Simulation summary

DFT (PBEsol) gives InGaAlSb3 [Imm2] a longest distance from Ga to its first shell of neighbours of 2.675 Å. DFT (PBE) gives InGaSeTe [Fmmm] (+3.6% uniaxial strain along [100]) a longest distance from Ga to its first shell of neighbours of 2.698 Å and a mean transverse strain of -0.823 %. DFT (PBE) gives Ga2 K1 Sb2 Y1 [Pmm2] (pressurized to 4.5 GPa) a longest distance from Ga to its first shell of neighbours of 2.714 Å and a change in volume of -12.82 %. r2SCAN meta-GGA gives As1 Ga6 Sb5 [Cm] (ε<sub>biax</sub> = -0.5% in the (001) plane) a longest distance from Ga to its first shell of neighbours of 2.672 Å and a strain normal to the (001) plane of 0.249 %. r²SCAN+D3(BJ) predicts that B7 Ga1 N8 [Imm2] has a longest distance from Ga to its first shell of neighbours of 1.656 Å. DFT-LDA gives Ga3AlSb4 [Amm2] a longest distance from Ga to its first shell of neighbours of 2.632 Å. DFT (PBE) gives Ga2 In2 Se1 Te3 [Fmm2] (pressurized to 1.5 GPa) a longest distance from Ga to its first shell of neighbours of 2.678 Å and a change in volume of -6.100 %. PBE+D3(BJ) predicts that Ga1 In2 S2 Te2 [Pm] (under uniaxial strain of +1% in the [100] direction) has a longest distance from Ga to its first shell of neighbours of 3.118 Å and a mean transverse strain of -0.272 %. r2SCAN meta-GGA gives Al1 As2 Ga2 Sb1 [Imm2] a longest distance from Ga to its first shell of neighbours of 2.607 Å. DFT (PBEsol) gives Ga1 S2 Se1 Ti2 [C2] (under uniaxial strain of -1.2% in the [010] direction) a longest distance from Ga to its first shell of neighbours of 2.639 Å and a mean transverse strain of 0.355 %. DFT (PBEsol) predicts that Al1 Ga1 N5 Sc1 Y2 [Cm] (under uniaxial strain of -0.75% in the [100] direction) has a longest distance from Ga to its first shell of neighbours of 2.203 Å and a mean transverse strain of 0.187 %. DFT (PBEsol) predicts that InGa3As3Sb [Amm2] has a longest distance from Ga to its first shell of neighbours of 2.639 Å.